First-principles data

Compound & Space group & System & Functional & Remark & Result \\
\hline
(1 1 0)-oriented MnRhNiGa surface & F-43m & 4.2 Å film & HSE06 & - & average DOS within approximately ±0.2 eV of the Fermi level 0.316 states/eV per atom; spin polarization near the Fermi level 12.88 %; maximum atom-resolved spin moment 4.359 μB \\
TiRh3 & P63/mmc & (10-10) surface, 9.4 Å film & r2SCAN & - & average DOS within approximately ±0.2 eV of the Fermi level 0.837 states/eV per atom \\
(1 0 0)-oriented LaSnO surface & P4/nmm & 4.0 Å film & r2SCAN & doubtful & average DOS within approximately ±0.2 eV of the Fermi level 0.211 states/eV per atom \\
LaAuSTe & R-3m & - & optB86b-vdW & - & average DOS within approximately ±0.2 eV of the Fermi level 0.029 states/eV per atom \\